Computed values

crystal & space group & case & theory & remark & result \\
\hline
Ta₂WMn & Fm3̄m & (110) facet, t_film = 4.4 Å & DFT (PBEsol) & - & calculated E_g 0.00 eV \\
LiCu₂AgO₄ & Pmm2 & - & rSCAN & - & N(E) within ~0.4 eV of E_F 0.402 states/eV per atom \\
WMoSi₃C₅ & R3m & - & WC & doubtful: the average over energy may be far from the value at the Fermi level itself, and can even change the other way & N(E) within ~0.4 eV of E_F 0.371 states/eV per atom \\
Zn2VO4 & Imma & Al substituting for Zn (6-fold site), 1 in 8 & DFT (r2SCAN) & - & a 5.910 Å; b 5.909 Å; lattice parameter c 8.337 Å; average bond length at the dopant site (6 nearest neighbors) 1.913 Å; relative change in volume per atom -1.520 % \\
chalcopyrite-type CuPN₂ & - & Cr substitutional on P (Cr_P), substituted fraction x = 1/8 & BLYP & doubtful: it includes the strain energy of another functional's geometry & ΔE_sub -1.19 eV \\
Ga₄BP₅ & R3m & neutral P vacancy (V_P) (site 1 of 5), periodic cell with 40 atoms & DFT-LDA & doubtful: the moment doesn't fit the electron count, so bands are partly filled on this k-mesh & total spin moment m_s of the cell 0.779 μB; largest on-site spin moment 0.190 μB \\
YGa₃ & Pm3̄m & (111) facet, t_film = 7.3 Å & DFT (PBEsol) & - & surface energy 1.12 J m-2 \\
Hf₂TaS₄Se₂ & C2/m & two-dimensional structure, 1 monolayer & DFT-LDA & doubtful: it includes the strain energy of another functional's geometry & formation energy from the elements -1.37 eV atom⁻¹ \\
ScAgCr2O8 & I-4m2 & neutral Cr vacancy (site 1 of 2), 36-atom cell & DFT (PBEsol) & - & total spin moment m_s of the cell 2 μB; largest on-site spin moment 0.559 μB \\
Pd₂AsTe & P2₁/c & (010) facet, t_film = 6.4 Å & AM05 & - & vacuum work function 4.76 eV \\
RbTlS & C2/m & (110) facet, t_film = 8.4 Å & DFT (PBEsol) & - & conduction band minimum below the vacuum level 2.28 eV \\
Ta₂W₄Ga₅B₃ & C2 & - & PET-OMAD-S (machine-learned potential) & - & formation energy from the elements 0.13 eV atom⁻¹ \\